Calculated properties

O vacancy plus H close to the interface between monoclinic-phase HfO2(001) and amorphous SiO2, 2.5 Å into the monoclinic HfO2 from interface 1
functional: HISS
remark: one site in one model; a metastable level in HSE06; a nearby site is lower; a lower state of another sort isn't counted; the same calculation in HSE06 missed its lab check
transition level above valence band of monoclinic HfO2 (+1/0): 5.37 eV